SiMe3(NMe2) adsorbed on aminated monoclinic HfO2(001), with 3.8 bridging NH2 and 3.8 bridging OH per nm², associative (non-dissociative) adsorption at 0.95 nm⁻²; r2SCAN+rVV10 (remark: not checked against measurements; the surface is metastable, as it has a lower form); adsorption energy (negative if bound): -0.72 eV